r2SCAN run on NiAl (Pm-3m, #221), relaxed (110)[001] shear, constant hydrostatic P = 8 GPa, stress and strain measured from the pressurized state finished: true shear stress (at 1.4% shear strain) = 2.11 GPa, true shear stress (at 3.5% shear strain) = 5.27 GPa, true shear stress (at 7% shear strain) = 10.2 GPa, true shear stress (at 10.5% shear strain) = 14.5 GPa, true shear stress (at 14% shear strain) = 17.9 GPa, true shear stress (at 17.5% shear strain) = 20.1 GPa
RPBE run on GaAs (F-43m), ordered alloy with Be on 1 of 8 Ga sites, neutral Ga7BeAs8 cell of symmetry F-43m, in shear on (111) along [11-2], other stresses relaxed finished: true shear stress (at 42% shear strain) = 5.39 GPa
r2SCAN run on ZrN (Fm-3m), in shear on (001) along [110], other stresses relaxed finished: true shear stress (at 21% shear strain) = 26.0 GPa, true shear stress (at 24.5% shear strain) = 28.5 GPa, true shear stress (at 28% shear strain) = 29.6 GPa, true shear stress (at 31.5% shear strain) = 29.4 GPa, true shear stress (at 35% shear strain) = 27.9 GPa
PBEsol run on AlN (P63mc, #186), B4 structure, fully relaxed (pure) shear in the (10-11)[-12-10] system finished: true shear stress (at 1.4% shear strain) = 1.66 GPa, true shear stress (at 3.5% shear strain) = 4.13 GPa, true shear stress (at 7% shear strain) = 8.06 GPa, true shear stress (at 10.5% shear strain) = 11.6 GPa, true shear stress (at 14% shear strain) = 14.7 GPa, true shear stress (at 17.5% shear strain) = 17.2 GPa
PBEsol run on InP (F-43m), in shear on (111) along [11-2], other stresses relaxed finished: true shear stress (at 1.4% shear strain) = 0.35 GPa, true shear stress (at 3.5% shear strain) = 0.83 GPa, true shear stress (at 7% shear strain) = 1.56 GPa, true shear stress (at 10.5% shear strain) = 2.19 GPa, true shear stress (at 14% shear strain) = 2.71 GPa, true shear stress (at 17.5% shear strain) = 3.13 GPa
r2SCAN run on TiN (Fm-3m, #225), pure shear stress on the (001) plane in the [100] direction finished: true shear stress (at 21% shear strain) = 34.3 GPa, true shear stress (at 24.5% shear strain) = 37.5 GPa, true shear stress (at 28% shear strain) = 39.0 GPa, true shear stress (at 31.5% shear strain) = 38.2 GPa, true shear stress (at 35% shear strain) = 34.5 GPa
r2SCAN run on GaN (P63mc, #186), ordered substitutional alloy with Sc occupying 1/2 of the Ga sites, WZ, GaScN2 cell, P3m1, net charge 0, full Sc (0001) planes, pure shear on the (10-10)[-12-10] slip system, other σij relaxed finished: true shear stress (at 21% shear strain) = 8.10 GPa, true shear stress (at 24.5% shear strain) = 7.18 GPa
PBEsol run on Ta (Im-3m), in shear on (110) along [1-10], other stresses relaxed finished: true shear stress (at 31.5% shear strain) = 11.3 GPa, true shear stress (at 33.2% shear strain) = 10.8 GPa, true shear stress (at 35% shear strain) = 9.55 GPa
PBEsol run on ZnO (P63mc), wurtzite structure, in shear on (0001) along [1-100], other stresses relaxed finished: true shear stress (at 35.9% shear strain) = 7.86 GPa, true shear stress (at 36.8% shear strain) = 7.62 GPa, true shear stress (at 38.5% shear strain) = 6.75 GPa
PBEsol run on C (Fd-3m), in shear on (111) along [1-10], other stresses relaxed finished: true shear stress (at 21% shear strain) = 89.7 GPa, true shear stress (at 24.5% shear strain) = 97.4 GPa, true shear stress (at 28% shear strain) = 102.1 GPa, true shear stress (at 31.5% shear strain) = 99.7 GPa
r2SCAN run on Ru (P63/mmc), under a constant hydrostatic pressure of 4 GPa, in shear on (0001) along [1-100], other stresses relaxed, stress and strain counted from the hydrostatic state finished: true shear stress (at 1.4% shear strain) = 2.88 GPa, true shear stress (at 3.5% shear strain) = 7.10 GPa, true shear stress (at 7% shear strain) = 13.4 GPa, true shear stress (at 10.5% shear strain) = 17.5 GPa, true shear stress (at 12.2% shear strain) = 18.5 GPa, true shear stress (at 14% shear strain) = 18.3 GPa
RPBE run on RuAl (Pm-3m, #221), pure shear stress on the (112) plane in the [11-1] direction finished: true shear stress (at 1.4% shear strain) = 1.25 GPa, true shear stress (at 3.5% shear strain) = 3.17 GPa, true shear stress (at 7% shear strain) = 6.44 GPa, true shear stress (at 10.5% shear strain) = 9.75 GPa, true shear stress (at 14% shear strain) = 12.8 GPa, true shear stress (at 17.5% shear strain) = 15.5 GPa